Calculated properties

1. MgPb₃Se₂Te₂ (Cmmm, orthorhombic): revTPSS formation energy from the elements -0.59 eV/atom
2. C₁₄H₁₄Cl₂CdN₂O (P-1, triclinic): r²SCAN+D4 (remark: doubtful) directionally averaged hole effective mass (harmonic mean) 2.467 m_e